Calculated properties

Within a collision-limit estimate on CCSD(T)//PBE0-D3(BJ), the gas-phase reaction MnCp(CO)2(PH3) → MnCp(CO)2 + PH3 (remark: not checked against measurements; a ground state's spin is unsure) is found to have a log10 of an upper bound on the high-pressure rate constant in s⁻¹ at 200 °C of -1.0, a log10 of an upper bound on the high-pressure rate constant in s⁻¹ at 300 °C of 2.5 and a log10 of an upper bound on the high-pressure rate constant in s⁻¹ at 400 °C of 4.9.

gaseous GeMe3(CH2Ph) (name: (benzyl)trimethylgermane) was studied in binary-encounter-Bethe (BEB) theory on Hartree-Fock orbitals with an ωB97M-V threshold (remark: not checked against measurements), where its Maxwellian electron-impact ionization rate coefficient at Te = 2 eV equals 8.9e-16 m³/s, its Maxwellian electron-impact ionization rate coefficient at Te = 3 eV equals 6.2e-15 m³/s, its Maxwellian electron-impact ionization rate coefficient at Te = 5 eV equals 3.8e-14 m³/s and its Maxwellian electron-impact ionization rate coefficient at Te = 10 eV equals 1.9e-13 m³/s.

the reaction Ir(C2H4)2(acac)(g) + 0.05072 (CH3)3CNH2(g) → Ir(s) + 19/23 Hacac(g) + 0.2246 CH3CCH(g) + 2 C2H4(g) + 0.05072 HCN(g) + 8/23 CO(g) (Hacac: acetylacetone (enol), acac: acetylacetonate) was studied in RPBE//rev-vdW-DF2 (remark: this method missed its lab check, putting depositions too far uphill), where its electronic reaction energy ΔEr equals 0.28 eV, its free energy of reaction, ΔGr, at 200 °C and a partial pressure of 1 bar for each gas equals -1.78 eV, its free energy of reaction, ΔGr, at 300 °C and a partial pressure of 1 bar for each gas equals -2.17 eV and its free energy of reaction, ΔGr, at 400 °C and a partial pressure of 1 bar for each gas equals -2.55 eV.

A scandium atom occupying a gallium lattice site (Sc_Ga) in CuAu-ordered Ga0.5Al0.5As (space group P-4m2) (an ordered alloy, in the growth that favours it most, with chemical potentials relative to the elements of -3.19 eV for Sc and -0.9 eV for Ga) was studied in r2SCAN with HSE06 band edges (remark: not checked against measurements), where its defect formation energy ΔHD,q (q = 0, EF = EV) equals 1.50 eV and its defect formation energy at mid-gap equals 1.50 eV.

Within r2SCAN meta-GGA, Si3Ge:Bi (P-4m2, 4.17% of Si sites, [Bi] = 1.5×10²¹ cm⁻³) (ordered alloy, periodic array of neutral dopants, site beside 2 Si and 2 Ge, at the undoped r2SCAN lattice, site symmetry mm2, no spin-orbit coupling) (remark: not checked against measurements; another form is close in energy, and other methods may prefer it) is found to have an energy of the conduction valley at 0.33 of the way from Γ to Z relative to the band edge (undoped host) of 0.189 eV and a change on doping in the energy of the conduction valley at 0.33 of the way from Γ to Z relative to the band edge of -0.091 eV.

Within HSE06 hybrid DFT, an O vacancy with added NH near the interface of amorphous Al2O3 on amorphous InGa3Zn2O8 (0.3 Å into the amorphous InGa3Zn2O8 from interface 1) (remark: one site in one model; includes a wider rearrangement of the stack; a lower structure may be missing; not checked against measurements) is found to have a reaction energy of passivation referenced to N2 and H2 molecules (exothermic < 0), Fermi level at amorphous InGa3Zn2O8 mid-gap of 2.05 eV and a passivation reaction energy (negative if exothermic) from NH3, releasing H2, Fermi level at mid-gap of amorphous InGa3Zn2O8 of 3.16 eV.

An ordered monolayer of the amine C12H27N (R-NH2 → RNH2*, R = dodecyl) on bare Co(0001) (5.44 molecules per nm², 2 per cell) was studied in rev-vdW-DF2 (remark: this kind of calculation missed its lab check; such changes were mostly too negative), where its ΔWF upon coating equals -3.24 eV.

An O atom (bonded to 2 In and 2 Ga; to 2 In and 1 Ga without the defect; 2.98 Å from the defect) at interstitial H (charge -1; as a hydroxyl; nearest metals Ga at 2.5 Å, In at 2.7 Å, In at 3.0 Å, In at 3.0 Å and In at 3.3 Å) in amorphous oxide with a metal composition of In:Ga:Zn = 3:1:1 was studied in r2SCAN meta-GGA (remark: not checked against measurements; a learned potential made the glass; it may ionize in a larger cell; metals trap two of the electrons, and in HSE06 such forms are almost never as stable as charge +1; includes a lasting rearrangement of the glass; without the cell's charged background, about 0.2 eV higher per unit of positive charge; with the core hole its sign may differ), where its O 1s XPS binding energy shift (initial-state approximation) referenced to the mean of all O sites in the defect-free film equals 0.66 eV and its ΔEB(O 1s, initial state) with respect to the same site in the defect-free cell equals 0.03 eV.

Be2Ta (space group Fd-3m) (r2SCAN structure) was studied in HSE06 hybrid DFT, where its ⟨vF⟩ equals 5.23 ×10⁵ m/s.

Within HSE06 hybrid DFT, shandite (Pb2Ni3S2) (r2SCAN structure) is found to have a specific Sharvin conductance, (0001) plane of 0.250 ×10¹⁵ S/m², a specific Sharvin conductance, (10-10) plane of 0.335 ×10¹⁵ S/m², a specific Sharvin conductance, (11-20) plane of 0.333 ×10¹⁵ S/m² and a specific Sharvin conductance, (10-11) plane of 0.324 ×10¹⁵ S/m².

Bis(tert-butylimido)bis(dimethylamido)molybdenum adsorbed on a full inhibitor layer of bis(dimethylamino)dimethylsilane (bound by SiMe2(NMe2)2 + H* → SiC4H12N* + C2H7N; 2.1 per nm²) on amorphous SiO2 with 4.1 OH/nm² (1.45 nm² cell) was studied in HSE06-D3(BJ)//r2SCAN+rVV10 (remark: not checked against measurements; one patch of a glass that a learned potential made; the slab has a lower form), where its adsorption energy for molecular (undissociated) adsorption, negative if favorable equals -0.87 eV.

An O atom (bonded to 1 In and 2 Ga; 3.89 Å from the defect) at interstitial H (charge -1; as a hydroxyl; nearest metals In at 2.6 Å, In at 2.7 Å, Ga at 2.8 Å, In at 2.8 Å and In at 3.0 Å) in amorphous In-Ga oxide (In:Ga = 1:1) was studied in HSE06 on r2SCAN geometries (remark: such values missed their lab check; a learned potential made the glass; the structure isn't a minimum in HSE06; metals trap two of the electrons, and in HSE06 such forms are almost never as stable as charge +1; includes a lasting rearrangement of the glass), where its ¹⁷O C_Q equals 5.10 MHz.

Within ωB97M-V//r2SCAN+rVV10, RuO4 over fluorinated m-HfO2(001) (7.6 F_br per nm²) (coverage 0.95 per nm², intact) (remark: not checked against measurements; one of several forms of this termination; the surface is metastable, as it has a lower form) is found to have an adsorption energy, defined as E(adsorbate/surface) − E(surface) − E(free adsorbate) of -0.79 eV.

the sublimation of Ta2Br10 (molecular crystal, space group C2/m, 3 formula units per primitive cell) was studied in r2SCAN-D4//rev-vdW-DF2 (remark: the same calculation in rev-vdW-DF2 missed its lab check on differences between like compounds), where its electronic energy change on sublimation (no vibrational terms) equals 114.7 kJ mol⁻¹, its latent heat of sublimation at 298 K equals 109.7 kJ mol⁻¹ and its ΔE_disp (D4 part of the static sublimation energy) equals 74.3 kJ mol⁻¹.

Within rev-vdW-DF2, adsorbed H2S on clean TaC(100) (coverage 0.78 per nm², intact) is found to have a shortest bond from adsorbate S to surface Ta of 2.70 Å.

Within ωB97M-V//PBE0-D3(BJ), gaseous ZrI (remark: spin-orbit coupling is treated only roughly) is found to have a ground-state multiplicity of 4.

crystalline InGaZnO4 (R3m) at a substitutional Hf doping level of 1.4×10²¹/cm³ (Ga-site fraction 11.1%) (crystal with Ga and Zn in separate layers, periodic array of neutral dopants, at the undoped r2SCAN lattice, no spin-orbit coupling) was studied in TASK on r2SCAN geometries (remark: not checked against measurements), where its calculated host Eg without dopants equals 2.672 eV.

Within DD-r2SCAN, a substitutional sulfur dopant (S_C) in carbon (space group Fd-3m) (in its lowest form at each charge) is found to have a relaxation volume of the defect with charge +2, electron chemical potential at the VBM of 7.6 Å^3, a relaxation volume in charge state +2 with the Fermi level at the conduction band minimum of 9.3 Å^3, a dE_f/dε_∥ ((001) biaxial strain, tension positive, charge state +2, EF = E_VBM) of -397 meV/% and a first derivative of the defect formation energy with respect to tensile strain, [110] uniaxial stress, q = +2, Fermi level pinned at the top of the valence band of -196 meV/%.

AlTi2C MAX phase (space group P63/mmc) was studied in PBEsol + Boltzmann transport (remark: the same calculation in r2SCAN missed its lab check), where its phonon-limited electrical resistivity along a at 373 K equals 11.3 micro-ohm cm, its ρc(373 K), phonon-limited equals 45.5 micro-ohm cm and its average electrical resistivity over crystal directions at 373 K, phonon scattering only equals 15.1 micro-ohm cm.

The fluorine-fluorine pair (F_O–F_O) in ordered Hf0.5Zr0.5O2 (space group Pc) (an ordered alloy, in its lowest form at each charge) was studied in HSE06 hybrid DFT (remark: the pair may not be bound; its two charges lie on unlike sites or axes; not checked against measurements), where its (2+/2-) thermodynamic transition level above the valence band edge equals 5.09 eV, its pressure coefficient of the (+2/-2) charge transition level with respect to the valence band edge equals 6 meV/GPa and its pressure coefficient of EC − ε(+2/-2) equals 5 meV/GPa.

3C-SiC (F-43m) with In on 6.25% of the C sites (3.0×10²¹ cm⁻³) (periodic array of neutral dopants, at the undoped r2SCAN lattice, no spin-orbit coupling) was studied in r2SCAN meta-GGA (remark: not checked against measurements), where its band velocity relative to the undoped band's (corrected for the array's band folding, valence band, at the level that one hole per dopant would reach) equals 0.99, its retained unfolding weight (valence band, at the level for 1 hole per dopant) equals 55 %, its share of the band on In (valence band, at the level that one hole per dopant would reach) equals 0.7 % and its share of the band on the replaced atom before doping (valence band, at the level that one hole per dopant would reach) equals 4.5 %.

initially bare Al(100), after adsorbing 18.9 Cl per nm² (1.27 nm² cell) was studied in r2SCAN+rVV10 (remark: a rebuilt layer, which a real surface needn't reach; from a provisional projection), where its mean ICOHP per Cl–Al bond, added Cl with 1 Al neighbours equals -6.89 eV and its average Cl–Al ICOBI of added Cl atoms coordinated to 1 Al equals 0.86.

The reaction Hf(NMe2)4 → Hf(NMe2)3* + NMe2* (Hf(NMe2)4 = tetrakis(dimethylamido)hafnium) on clean TiSi2(001) with the C54 structure (1.57 nm² cell) was studied in RPBE//r2SCAN+rVV10 (remark: not checked against measurements; the slab has a lower form), where its adsorbed-product state energy with respect to the isolated reactants (with annealing of the surface) equals -0.41 eV.

rock salt Al0.83Sc0.17N with Y on 4.17% of the cation sites (stress-free, one quasi-random Al38Sc8Y2N48 cell) was studied in r2SCAN meta-GGA (remark: the same calculation in r2SCAN+rVV10 missed its lab check), where its ΔE vs. wurtzite (B4) equals 288.4 meV per formula unit.